Formula	Symmetry	Case	Theory	Remark	Result
monoclinic HfO₂	-	hydrogen–vacancy complex (Hᵢ–V_Hf), net magnetization 1 μB (q = -2), 0 μB (q = -3)	DD-r²SCAN	one charge is never the lowest (negative U); such values missed their lab check	E_rel (q = -2, from the q = -3 geometry) 1.36 eV; Huang–Rhys S of the final charge state -2 after a vertical transition at the geometry of charge state -3 36; accepting-mode phonon energy ħΩ for charge state -2, along the -2/-3 configuration coordinate 33 meV; E_rel (q = -3, from the q = -2 geometry) 1.72 eV; Huang–Rhys S of the final charge state -3 after a vertical transition at the geometry of charge state -2 45; accepting-mode phonon energy ħΩ for charge state -3, along the -2/-3 configuration coordinate 35 meV
4H-SiC	P6₃mc	vacancy–aluminum complex (V_Si–Al_Si), one Si(h) and one Si(k) site, total magnetic moment 1 μB in charge state 0 and 2 μB in charge state -1, metastable configuration for charge 0	DD-r²SCAN	the same atoms are lower as another defect; may be a broken-symmetry spin state; the spin is unsure; the pair isn't bound at some charges; such values missed their lab check	E_rel (q = 0, from the q = -1 geometry) 0.25 eV; Huang–Rhys S of the final charge state 0 after a vertical transition at the geometry of charge state -1 4.2; accepting-mode phonon energy ħΩ for charge state 0, along the 0/-1 configuration coordinate 47 meV; E_rel (q = -1, from the q = 0 geometry) 0.33 eV; Huang–Rhys S of the final charge state -1 after a vertical transition at the geometry of charge state 0 5.6; accepting-mode phonon energy ħΩ for charge state -1, along the 0/-1 configuration coordinate 49 meV
ordered Hf₀.₅Zr₀.₅O₂	Pc	silver substitutional on hafnium, net magnetization 1 μB (q = 0), 0 μB (q = -1)	DFT-r2SCAN	such values missed their lab check	E_rel (q = 0, from the q = -1 geometry) 0.69 eV; Huang–Rhys S of the final charge state 0 after a vertical transition at the geometry of charge state -1 17; accepting-mode phonon energy ħΩ for charge state 0, along the 0/-1 configuration coordinate 30 meV; E_rel (q = -1, from the q = 0 geometry) 0.82 eV; Huang–Rhys S of the final charge state -1 after a vertical transition at the geometry of charge state 0 21; accepting-mode phonon energy ħΩ for charge state -1, along the 0/-1 configuration coordinate 30 meV
diamond cubic Si	-	selenium–germanium complex (Se_Si–Ge_Si), net magnetization 0 μB (q = +2), 1 μB (q = +1)	DFT-r2SCAN	such values missed their lab check	E_rel (q = +2, from the q = +1 geometry) 0.03 eV; Huang–Rhys S of the final charge state +2 after a vertical transition at the geometry of charge state +1 0.82; accepting-mode phonon energy ħΩ for charge state +2, along the +2/+1 configuration coordinate 32 meV; E_rel (q = +1, from the q = +2 geometry) 0.03 eV; Huang–Rhys S of the final charge state +1 after a vertical transition at the geometry of charge state +2 0.81; accepting-mode phonon energy ħΩ for charge state +1, along the +2/+1 configuration coordinate 32 meV
wurtzite AlN	-	technetium substitutional on aluminum, total magnetic moment 4 μB for q = 0 and 5 μB for q = -1, metastable configuration at q = 0	HISS	such values missed their lab check	E_rel (q = 0, from the q = -1 geometry) 0.97 eV; Huang–Rhys S of the final charge state 0 after a vertical transition at the geometry of charge state -1 20; accepting-mode phonon energy ħΩ for charge state 0, along the 0/-1 configuration coordinate 42 meV; E_rel (q = -1, from the q = 0 geometry) 1.01 eV; Huang–Rhys S of the final charge state -1 after a vertical transition at the geometry of charge state 0 22; accepting-mode phonon energy ħΩ for charge state -1, along the 0/-1 configuration coordinate 40 meV